DFT results

compound & symmetry & theory & remark & result \\
\hline
K2PtCl6-type Rb$_{2}$TiCl$_{6}$ & - & BLYP & - & computed E$_{g}$ 2.06 eV \\
HgInBiSe & R3m & PET-OMAD-S (machine-learned potential) & without LO-TO splitting & maximum zone-center phonon frequency (no LO-TO splitting) 184 cm-1 \\